Calculated properties

- clean Ru(0001) surface, reaction HfCl4 → HfCl3* + Cl* at a full inhibitor layer of benzenethiol (bound by PhSH → C6H5* + S* + ½ H2; 1.9 per nm²), supercell area of 1.57 nm²: r²SCAN+rVV10 (remark: not checked against measurements; the inhibitors move aside, over an unknown barrier) reaction energy to the adsorbed products, relative to the separated reactants -0.74 eV
- the reaction BH2OH* → BH2* + OH* on Mo(111): rev-vdW-DF2 (remark: not checked against measurements) reaction energy with each species adsorbed separately -0.44 eV